Computed values

According to revPBE, AlB2P2As (space group Imm2, #44) ([010] axis strained uniaxially by -3%) has a calculated energy gap of 0.37 eV.